Simulation summary

1. Li2TlAsO4 (I-42m): r2SCAN+rVV10 hole mass (harmonic mean over directions) 1.088 m_e
2. Sr2Al2O5 (C2/m): DFT-r2SCAN (remark: doubtful) hole mass (harmonic mean over directions) 2.171 m_e
3. ordered MgS0.2Te0.8 (Imm2): DFT-r2SCAN hole mass (harmonic mean over directions) 0.621 m_e
4. Be4SO3 (Cm): DFT (LDA) (remark: doubtful) hole mass (harmonic mean over directions) 0.497 m_e
5. MgCdZnTe3 (P63mc): DFT-PBEsol hole mass (harmonic mean over directions) 0.261 m_e, shear modulus (Hill average) 14.63 GPa, Young's modulus (Hill average) 39.25 GPa, elastic constant C11 61.46 GPa, elastic constant C12 32.60 GPa
6. NaCdPO4 (sodium cadmium orthophosphate) (I-4): mBJ (remark: doubtful) hole mass (harmonic mean over directions) 6.512 m_e
7. Ba4Sr2Se3Te3 (P-1): DFT-PBEsol hole mass (harmonic mean over directions) 0.416 m_e, shear modulus (Hill average) 21.23 GPa, Young's modulus (Hill average) 53.43 GPa, highest zone-centre vibration of the computed cell 132.0 cm⁻¹, energy of mixing from Ba2SeTe and Sr2SeTe in the R-3m structure 11.02 meV/atom, Poisson's ratio (Hill average) 0.258
8. AlGa3Se4 (C2): DFT (LDA) (remark: doubtful) hole mass (harmonic mean over directions) 0.534 m_e
9. Rb2LiIrBr6 (P-3m1): DFT (LDA) hole mass (harmonic mean over directions) 1.723 m_e
10. MgCu2SiS4 (I-42m): DFT-PBEsol hole mass (harmonic mean over directions) 0.615 m_e, shear modulus (Hill average) 30.14 GPa, Young's modulus (Hill average) 80.77 GPa, elastic constant C11 113.7 GPa, elastic constant C12 76.87 GPa
11. CsMgSb (P4/nmm): mBEEF hole mass (harmonic mean over directions) 0.577 m_e
12. Cs3KAu2As2 (Pm): optB88-vdW hole mass (harmonic mean over directions) 1.580 m_e
13. FrPbF3 (R3c): N12 hole mass (harmonic mean over directions) 0.433 m_e
14. LiYRhBi (F-43m): DFT (LDA) hole mass (harmonic mean over directions) 0.269 m_e
15. Na2CaPbBr6 (R3): TASK (remark: doubtful) hole mass (harmonic mean over directions) 5.493 m_e
16. AlPSiSe (P3m1): DFT (LDA) hole mass (harmonic mean over directions) 0.406 m_e
17. MgB2C2 (I4/mcm): DFT-r2SCAN (remark: doubtful) hole mass (harmonic mean over directions) 0.379 m_e
18. AuIrO2 (P63/mmc): LAK hole mass (harmonic mean over directions) 2.271 m_e
19. VIrGe (F-43m): mTASK hole mass (harmonic mean over directions) 0.686 m_e
20. Cd3Zn2SeTe4 (R3m): DFT-r2SCAN hole mass (harmonic mean over directions) 0.241 m_e
21. MgAg2SnS4 (P-42m): DFT-r2SCAN hole mass (harmonic mean over directions) 0.485 m_e
22. FrK2I2Cl (Cm): DFT-r2SCAN (remark: doubtful) hole mass (harmonic mean over directions) 1.945 m_e
23. AgBiF4 (P4/mmm): PBEsol+D4 (remark: doubtful) hole mass (harmonic mean over directions) 4.577 m_e
24. Ba2GaVO6 (Fm-3m): DFT-r2SCAN (remark: doubtful) hole mass (harmonic mean over directions) 1.379 m_e
25. PbZnS2 (Pmn21): r2SCAN+rVV10 hole mass (harmonic mean over directions) 0.352 m_e
26. HfZrSi4C6 (Cm): DFT (LDA) hole mass (harmonic mean over directions) 0.879 m_e
27. In2Sb2S3Se3 (R3m): r2SCAN+D3(BJ) hole mass (harmonic mean over directions) 0.848 m_e
28. InB3N4 (P-4m2): BLYP (remark: doubtful) hole mass (harmonic mean over directions) 0.832 m_e
29. Ba3La4O9 (R3): BEEF-vdW (remark: doubtful) hole mass (harmonic mean over directions) 2.325 m_e
30. TiSiC2 (P3m1): DFT-r2SCAN hole mass (harmonic mean over directions) 0.394 m_e
31. PdPtTe2O6 (P-1): DFT (LDA) hole mass (harmonic mean over directions) 1.434 m_e
32. PbSi7C8 (R3m): DFT-r2SCAN hole mass (harmonic mean over directions) 0.631 m_e